[PBEsol] Hf2ZrRhAu2Al3 in Amm2, (010) surface, 17.4 Å film: density of states N(E) averaged over approximately EF ± 0.2 eV = 0.560 states/eV per atom
[r2SCAN+SOC] RhPt2Sn4 in R-3m, (10-11) surface, film 7.2 angstroms in thickness: density of states N(E) averaged over approximately EF ± 0.2 eV = 0.453 states/eV per atom